Simulation summary

crystal, space group, case, functional, remark, result
Nb5Te(0 1 0) surface, Cmmm, 6.9 Å thick film, PET-OMat-S (machine-learned potential), -, γ_surf 2.63 J m⁻²
Nb2Zr2B3, C2/m, -, DFT-HSE06, -, calculated E_gap 0.00 eV
Zr2TaNb2VN2, I4mm, -, vdW-DF, -, calculated E_gap 0.00 eV
SrTiNiAs2(1 0 0) surface, I-4m2, 5.9 Å thick film, DFT-r2SCAN, -, vacuum work function 3.93 eV
CaRh2Ge2, I4/mmm, "substitutional Na on the Ca site, 1 of 5 replaced", DFT-PBEsol, -, DOS within ~0.4 eV of E_F 0.344 states/eV per atom
Fr2AgBiI6, Fm-3m, "substitutional Sn on the Bi site, 1 of 4 replaced", DFT-r2SCAN, doubtful, substitutional energy 0.21 eV
Zr4C3P(11-20) surface, R-3m, 5.1 Å thick film, r²SCAN+SOC, doubtful: it includes the strain energy of another functional's geometry, γ_surf 2.90 J m⁻²
Ba2NH, R3m, "neutral Ba vacancy (site 1 of 2), 28-atom cell, chemical potentials of the pure elements", DFT-r2SCAN, -, E_f 3.84 eV
SrFeN2(0 0 1) surface, P21/c, 12.3 Å thick film, DFT-HSE06, doubtful: it includes the strain energy of another functional's geometry, γ_surf 0.81 J m⁻²
Cu2InAlO4, C2/m, "neutral Al vacancy, 32-atom cell, chemical potentials of the pure elements", PET-OMat-S (machine-learned potential), -, E_f 8.55 eV
Cu8In, I4/mmm, -, DFT-PBEsol, -, compression modulus 150 GPa
ordered Ga0.2Al0.8N(1 0 0) surface, I-4, 10.4 Å thick film, DFT-PBEsol, -, VBM depth below vacuum 5.74 eV
Zr2IrP(0 1 0) surface, P21/m, 7.6 Å thick film, DFT (LDA), -, DOS within ~0.2 eV of E_F 0.726 states/eV per atom
Ir2Co2NiAl5, -, "(110)-oriented film, ~8 Å slab cut parallel to {101} of the tetragonal parent structure, with Pt occupying the outermost Al sites", DFT (LDA), -, vacuum work function 4.85 eV
Zr2Sn2PtS10, P3m1, "neutral S vacancy (site 7 of 10), periodic cell with 45 atoms", r²SCAN0, -, calculated widest gap in the density of states around E_F 2.142 eV; calculated E_LUMO − E_HOMO 2.142 eV
Ba2CdAsBi(1 0 0) surface, Cmc21, 4.7 Å thick film, DFT-r2SCAN, -, γ_surf 0.56 J m⁻²